Sr2Ir2O7 (space group Fd-3m), neutral Ir vacancy, 44-atom host supercell, chemical potentials taken from the elemental phases; DFT-PBEsol; formation energy: 5.09 eV
ordered Mg0.5Cd0.5Se0.75Te0.25 (space group R3m); MACE-MPA-0+D3(BJ) (machine-learned potential); polycrystalline shear modulus in the Voigt-Reuss-Hill approximation: 12.92 GPa; isotropic Young's modulus in the Voigt–Reuss–Hill (VRH) scheme: 35.33 GPa; C11: 67.18 GPa; C12: 35.09 GPa; C13: 31.36 GPa; C33: 70.43 GPa
Hf3Co2Au3(10-10) surface (space group P-62m), slab thickness = 12.0 Å; HSE12s; work function φ: 3.79 eV
InAl3P2As2 (space group Cm), (010) surface, 8.0 Å film; N12-SX; electron affinity (EA): 3.86 eV